First-principles data

At the r2SCAN+rVV10 level, VTa3Se10 (No. 6) (remark: doubtful: it includes the strain energy of another functional's geometry) shows an enthalpy of mixing ΔH_mix from the Pmmn end members V2Se5 and Ta2Se5 of 3.860 meV/atom.